Calculated properties

| formula | space group | theory | result |
|---|---|---|---|
| rhombohedral Cl6 Ir1 Rb1 | R-3m, #166 | r²SCAN+rVV10 | average Bader charge of Rb 0.88 e; average Bader charge of Ir 1.39 e; average Bader charge of Cl -0.38 e |
| hexagonal Ag3 Cu2 Sc3 | P-62m, #189 | r²SCAN | real part of the dielectric function at 633 nm -5.4; absorptive part ε2 of the complex permittivity for 633 nm light 18 |